CaSb2O6 [C2/m] / HSE06 / calculated minimum direct band gap: 3.896 eV
BeMgZn2S4 [P-42m], -1.5% biaxial strain in the (100) plane / r2SCAN / calculated minimum direct band gap: 3.529 eV